{"formula": "Ca-Pt-Ga-Pb compound CaPt₂GaPb", "sg": "P4/nmm", "case": "(001) in-plane biaxial strain of -0.8%", "xc": "PET-MAD-S 1.6 (machine-learned potential)", "mean atomic volume [Å³/atom]": 21.2}
{"formula": "Mg2Zr2PdPtIn2", "sg": "P-4m2", "xc": "PBEsol", "mean atomic volume [Å³/atom]": 18.8}
{"formula": "Ti-W-Al compound TiWAl₆", "sg": "C2/m", "case": "+1% [100] uniaxial strain", "xc": "MACE-MPA-0 (machine-learned potential)", "mean atomic volume [Å³/atom]": 15.0}
{"formula": "nickel gallium selenide (NiGaSe₂)", "sg": "P4̄m2", "case": "at p = 6 GPa", "xc": "LAK", "theoretical band gap [eV]": 0.00}
{"formula": "calcium titanium tin oxide (Ca₂Ti₂SnO₈)", "sg": "C2/m", "xc": "r²SCAN+D3(BJ)-ATM", "formation energy per atom [eV per atom]": -3.08}
{"formula": "TaPd6Al", "sg": "P4/mmm", "case": "+2% uniaxial strain along [001]", "xc": "SG4", "mean atomic volume [Å³/atom]": 14.7}
{"formula": "Mn-Fe-Pd compound Mn₂Fe₂Pd₃", "sg": "Imm2", "case": "shear strain of +4.5% between the [100] and [010] directions", "xc": "HSE06", "theoretical band gap [eV]": 0.00}
{"formula": "LaScPtNiZn₄", "sg": "Amm2", "xc": "r²SCAN", "DOS within ~0.2 eV of EF [states/eV per atom]": 0.457}
{"formula": "In2Al3As3Sb2", "sg": "Imm2", "case": "+1.5% biaxial strain in the (001) plane", "xc": "HSE06", "mean atomic volume [Å³/atom]": 27.8}
{"formula": "lanthanum tin lead oxide (La₄SnPbO₁₀)", "sg": "P2/m", "case": "+1.5% [010] uniaxial strain", "xc": "r²SCAN", "effective mass of electrons [m_0]": 0.46}
{"formula": "MgIrRhAl", "sg": "F-43m", "case": "+1% biaxial strain in the (001) plane", "xc": "SCAN", "DOS within ~0.2 eV of EF [states/eV per atom]": 0.242, "mean carrier speed at the Fermi energy [10⁵ m/s]": 10.27, "strain energy Es [meV/atom]": 3.132, "average in-plane stress (σxx + σyy)/2 (tensile > 0) [GPa]": 3.934}
{"formula": "lead cadmium sulfide (Pb₆CdS₇)", "sg": "I4/mmm", "case": "(001) in-plane biaxial strain of +1%", "xc": "HSE06", "theoretical minimum vertical band gap [eV]": 1.291}
{"formula": "scandium tin hydride (ScSnH₅)", "sg": "Immm", "xc": "r²SCAN", "formation energy per atom [eV per atom]": 0.10}
{"formula": "sulfur(IV) oxide", "sg": "Aea2", "case": "at p = 2 GPa", "xc": "r²SCAN", "effective mass of electrons [m_0]": 2.15}
{"formula": "SnHgZn2S4", "sg": "I-42m", "xc": "HSE06", "D_calc [g/cc]": 4.913, "mean nearest-neighbour distance [Å]": 2.453, "lattice constant a [Å]": 5.703, "unit-cell parameter c [Å]": 12.02, "average nearest-neighbor distance at the 4-coordinate Sn site [Å]": 2.763}
{"formula": "CdZn₃S₂Se₂", "sg": "Cmm2", "xc": "r²SCAN", "directionally averaged hole effective mass (harmonic mean) [m_0]": 0.361}
{"formula": "Ga₇N₂P₅", "sg": "I4̄m2", "case": "+1.5% [001] uniaxial strain", "xc": "PET-OMat-S (machine-learned potential)", "mean atomic volume [Å³/atom]": 18.0}
{"formula": "MgZnGa", "sg": "I4mm", "xc": "r²SCAN", "mean atomic volume [Å³/atom]": 17.6}
{"formula": "CdGaSbSe", "sg": "R3m", "xc": "PBEsol", "B0 [GPa]": 51}
{"formula": "Mg-La-Pt-Zn compound Mg₃La₃Pt₂Zn", "sg": "P6̄2m", "xc": "PET-OMat-S (machine-learned potential)", "arithmetic mean of the Voigt and Reuss shear moduli [GPa]": 23.27, "Young's modulus E in the Hill approximation [GPa]": 61.44, "C11 [GPa]": 81.22, "C12 [GPa]": 35.55, "C13 [GPa]": 49.29, "C33 [GPa]": 86.14}
{"formula": "Hf₃PN", "sg": "Cmcm", "xc": "SevenNet-l3i5 (machine-learned potential)", "remark": "without LO-TO splitting", "highest optical phonon frequency at Γ [cm⁻¹]": 524}
{"formula": "palladium sulfide (Pd₂S₃)", "sg": "R3̄m", "xc": "r²SCAN+rVV10", "D_calc [g/cc]": 6.246, "mean nearest-neighbour distance [Å]": 2.404, "lattice constant a [Å]": 3.534, "unit-cell parameter c [Å]": 22.79, "mean first-shell distance ⟨R⟩ for the S site [Å]": 2.467}
{"formula": "V3Se4Te2", "sg": "P3m1", "case": "spins alternating (11-20) planes", "xc": "r²SCAN+D3(BJ)", "DOS within ~0.4 eV of EF [states/eV per atom]": 0.584, "maximum site-projected spin moment [μB]": 1.135}
{"formula": "MgAt₂", "sg": "I4̄2d", "xc": "PBEsol", "directionally averaged hole effective mass (harmonic mean) [m_0]": 0.574, "arithmetic mean of the Voigt and Reuss shear moduli [GPa]": 4.10, "Young's modulus E in the Hill approximation [GPa]": 10.49, "C11 [GPa]": 11.59, "C12 [GPa]": 3.81}